Calculated properties

## AgCrSe₂ (R3m, no. 160), +3% isotropic strain within the (112̄0) plane
PET-OMat-S (machine-learned potential) results
energy relative to the unstrained structure: 12.69 meV per atom
average of the two in-plane principal stresses (tension taken as positive): 2.991 GPa